AlCu$_{3}$La$_{3}$ (space group No. 11) by OFR2 => average DOS within approximately ±0.4 eV of the Fermi level 0.904 states/eV per atom
NiCuTl$_{2}$F$_{6}$ (space group No. 123), neutral fluorine vacancy (next to 1 Cu and 1 Ni), periodic cell with 30 atoms by GGA-PBEsol (remark: not the ground state) => average DOS within approximately ±0.4 eV of the Fermi level 0.238 states/eV per atom, spin polarisation in the vicinity of the Fermi level 1.23 %, total spin magnetic moment of the cell 4.5 Bohr magnetons, highest spin moment of any atom 1.611 Bohr magnetons
Rh$_{2}$Pt$_{2}$Ca$_{3}$Ge$_{4}$ (space group No. 12), substitutional indium impurity at the germanium site (3-fold site), on 1 of 12 sublattice sites by AM05 => average DOS within approximately ±0.4 eV of the Fermi level 0.412 states/eV per atom
Al$_{4}$NiIr$_{2}$Ru (space group No. 99), substitutional platinum impurity at the iridium site (14-fold site), on 1 of 8 sublattice sites by HSE => average DOS within approximately ±0.4 eV of the Fermi level 0.174 states/eV per atom
PtNbGe (space group No. 187), neutral germanium-on-niobium antisite defect, periodic cell with 36 atoms by r²SCAN => average DOS within approximately ±0.4 eV of the Fermi level 0.569 states/eV per atom
Ga$_{10}$FeLa$_{2}$ (space group No. 69) by GGA-PBEsol (remark: not the ground state) => average DOS within approximately ±0.4 eV of the Fermi level 0.443 states/eV per atom, spin polarisation in the vicinity of the Fermi level -36.73 %, highest spin moment of any atom 1.098 Bohr magnetons
Nb$_{2}$TaTiC$_{3}$ (space group No. 160), neutral tantalum-on-titanium antisite defect, periodic cell with 28 atoms by r2SCAN+D3(BJ) => average DOS within approximately ±0.4 eV of the Fermi level 0.421 states/eV per atom
Rh$_{3}$Ge$_{2}$ (space group No. 164), neutral rhodium vacancy (12-fold site), periodic cell with 30 atoms by r²SCAN (remark: doubtful) => average DOS within approximately ±0.4 eV of the Fermi level 0.308 states/eV per atom
Hf4Se7Te (space group P3m1), neutral Te interstitial, 36-atom cell by SOGGA => average DOS within approximately ±0.4 eV of the Fermi level 0.204 states/eV per atom
VPd2Ag (space group P4/mmm), Cu substituting for Pd, 1 in 16 by GGA-PBEsol => average DOS within approximately ±0.4 eV of the Fermi level 0.834 states/eV per atom
Rh$_{2}$MnTeO$_{8}$ (space group No. 10) by r²SCAN => average DOS within approximately ±0.4 eV of the Fermi level 0.306 states/eV per atom, spin polarisation in the vicinity of the Fermi level 29.94 %, highest spin moment of any atom 2.845 Bohr magnetons
Sr2Pd3CuZn4 (space group P-4m2) by r2SCAN+D3(BJ)-ATM => average DOS within approximately ±0.4 eV of the Fermi level 0.351 states/eV per atom
BaPtZn (space group P63/mmc), La substituting for Ba, 1 in 8 by r²SCAN (remark: doubtful) => average DOS within approximately ±0.4 eV of the Fermi level 0.452 states/eV per atom
Ag2Cu3 (space group P42/m) by AM05 => average DOS within approximately ±0.4 eV of the Fermi level 0.283 states/eV per atom
MnScGe (space group No. 139), substitutional hafnium impurity at the scandium site, on 1 of 10 sublattice sites by r²SCAN => average DOS within approximately ±0.4 eV of the Fermi level 0.712 states/eV per atom, spin polarisation in the vicinity of the Fermi level -22.47 %, total spin magnetic moment of the cell 38.01 Bohr magnetons, highest spin moment of any atom 3.885 Bohr magnetons
Ir$_{6}$SrSiAs$_{3}$ (space group No. 187), neutral iridium-on-arsenic antisite defect, periodic cell with 33 atoms by r2SCAN+SOC => average DOS within approximately ±0.4 eV of the Fermi level 0.496 states/eV per atom